Calculated properties

DFT-r2SCAN gives ordered Cs2AuSb0.5P0.5 (#38) a ρ_calc of 5.75 g/cm3, an energy above the convex hull of competing phases of 0 meV per atom and an atomization energy per atom of 2.55 eV/atom. DFT-r2SCAN gives CsPF6 (cesium hexafluorophosphate) (#194) a net magnetic moment μ of 0.00 μ_B/atom. DFT-r2SCAN gives ordered K0.5Li0.5O (#5) a net magnetic moment μ of 0.00 μ_B/atom. DFT-r2SCAN gives Cs2Pt (Pnma) a net magnetic moment μ of 0.00 μ_B/atom.